Simulation summary

C6H2F4 in P21/c / r²SCAN+rVV10 / hydrogen electric field gradient (Vzz) 2.86 ×10²¹ V/m² / electric field gradient asymmetry η at the hydrogen nucleus 0.07 / abs(CQ) for H 0.198 MHz / highest-frequency H NQR line 0.152 MHz
Al1 Ru4 Zr3 in Pmmm / r2SCAN / optical dielectric constant (real part, 633 nm) 12 / dielectric loss factor ε″ at 633 nm wavelength 20
Zr6NiSb2 in P-62m / r2SCAN / C11 211 GPa / C12 80.1 GPa / C13 85.1 GPa / C33 172 GPa / C44 80.4 GPa
Li3 O6 Rh1 Tl2 in C2/m / r²SCAN shifted to the HSE06 gap / calculated optical absorption onset relative to Eg 0.44 eV / direct-transition absorption onset at α = 10 × 10⁴ cm⁻¹ 2.63 eV / α_dir(589 nm) 0.44 per μm / η_max of an ideal 0.5 μm thick solar cell (direct transitions only) 15.1 %
Ru3 Si5 Tb2 in Ibam / r2SCAN / absorptive part ε2 of the interband dielectric function averaged from 800 to 2500 nm 25
Bi6RuO12 in P-1 / HSE06 / minimum electron effective mass m*e,min over all directions 0.54 m_0 / electron effective mass along the heaviest direction 6.5 m_0 / electron DOS mass mde 1.2 m_0 / effective density of states in the conduction band at 300 K 3.1e+19 cm^-3 / hole eff. mass 2.4 m_0 / hole effective mass along the lightest direction 1.3 m_0
BaRu2Ga3 in Cmcm / r2SCAN / density of states at the Fermi energy 0.54 per eV per atom
Mo1 Nb1 Ru1 V1 in P4mm / r2SCAN / volume-normalized absorption cross section of a small nanosphere in water (400–700 nm) 9.0 μm²/μm³ / volume-normalized absorption cross section of a small nanosphere in water (700–1350 nm) 2.5 μm²/μm³
Sr2RuPdN in P4/mmm / r2SCAN (remark: elastically unstable) / C11 112 GPa / C12 20.8 GPa / C13 42.4 GPa / C33 339 GPa / C44 23.0 GPa / C66 -4.6 GPa
Ag2 Al1 Sc1 in Fm-3m / r2SCAN / ε2 at 0.5 eV excluding the intraband (Drude) term 19 / ε2 at 0.75 eV excluding the intraband (Drude) term 13 / ε2 at 1 eV excluding the intraband (Drude) term 13 / ε2 at 1.25 eV excluding the intraband (Drude) term 28 / ε2 at 1.5 eV excluding the intraband (Drude) term 25 / ε2 at 2 eV excluding the intraband (Drude) term 13
Ba1 Ga4 Pt1 in Cmcm / r2SCAN / optical dielectric constant (real part, 633 nm) -14 / dielectric loss factor ε″ at 633 nm wavelength 20
Cu1 Nd1 Sb2 in P4/nmm / r2SCAN / unscreened free-carrier plasma energy ħω_p 4.86 eV / lowest principal unscreened plasma frequency 1.79 eV / energy of the lowest-lying plasmon 14.85 eV / solar energy absorption of an opaque layer 46 % / daylight transmittance of a 10 nm film 28 % / spectral width of the indefinite-permittivity range 0.30 eV
rock-salt PuBi / r²SCAN+rVV10 (remark: metallic, and in good metals electrons carry most of the heat) / PBEsol Wiedemann-Franz electronic thermal conductivity κel at 300 K 14 W/(m·K) / B/G 2.06 / longitudinal elastic wave velocity (vl) 2.76 km s⁻¹ / shear sound velocity 1.50 km s⁻¹ / Debye sound velocity vD 1.67 km s⁻¹ / Debye characteristic temperature 154 K / minimum lattice thermal conductivity κ_min 0.31 W/(m·K)
C14H17N3 in P-1 / r²SCAN+rVV10 / electron effective mass m* 7.50 m_0
CdIn2Se2S2 in C2 / HSE06 / calculated direct gap Eg^dir 2.12 eV / bandgap calculated with spin–orbit coupling (SOC) 2.07 eV; vs experiment: CdIn2Se2S2 (phase not stated): band gap = 1.95 eV (298 K)
Au1 F12 Sb2 Xe2 in P-1, recoil-free γ-ray resonance absorption by antimony-121 / r²SCAN+rVV10 / isomeric shift of Sb referred to InSb 9.68 mm/s / Mössbauer quadrupole coupling of antimony -3.98 mm/s / antimony electric field gradient (Vzz) 9.08 ×10²¹ V/m² / electric field gradient asymmetry η at the antimony nucleus 0.10